Formula, Symmetry, System, Theory, Result
beryllium cadmium telluride BeCd3Te4, "I-42m, #121", shear strain of +2.25% between the [100] and [001] directions, GGA-PBEsol, strain energy Es 1.197 meV/atom; stress in shear 0.559 GPa
Ti2CuAl, P21/m, +1.2% uniaxial strain along [100], r²SCAN, cell parameter a 5.724 Å; lattice constant b 2.882 Å; lattice parameter c 7.916 Å; mass per unit volume 5.065 g/cm³; mean nearest-neighbour distance 2.624 Å; minimum first-shell distance around Cu 2.506 Å
TaPtNi2, P4/mmm, -, OFR2, average volume per atom 13.2 A^3/atom
Sr-Ag-Pt compound Sr6AgPt, "P-3, #147", -, r²SCAN, mass per unit volume 3.804 g/cm³; mean nearest-neighbour distance 3.064 Å; cell parameter a 7.583 Å; lattice parameter c 21.79 Å